DFT results

Crystal, Symmetry, System, Functional, Reciprocal of the direction-averaged inverse hole effective mass [m_e], E(ε) − E(0) [meV per atom], Applied uniaxial stress (σ > 0 for tension) [GPa]
Mo2 S7 Se1 W2, #6, under uniaxial strain of -1% in the [010] direction, PBE+D3(BJ), 0.734, 1.361, -2.341